DFT results

- trigonal Zn₂SSe (P3m1), (112̄0)-oriented surface, 7.9 Å film: DFT-r2SCAN calculated smallest direct gap 2.842 eV
- Al3InGa2TeSe5, sheet: PBE+D4 (remark: doubtful: it includes the strain energy of another functional's geometry) alloy formation energy referenced to the corresponding In₄Ga₂TeSe₅ and Al₄Ga₂TeSe₅ sheets -3.886 meV/atom
- Mo₂WSe₃Te₃, 2D slab: Stillinger-Weber (force field) (remark: doubtful: the cell and its end members may not have kept one structure) alloy formation energy referenced to the corresponding WSeTe and MoSeTe sheets -0.009 meV/atom
- monoclinic Ga₃Al₂P₃As₂ (Cm): DFT-PBEsol B0 80 GPa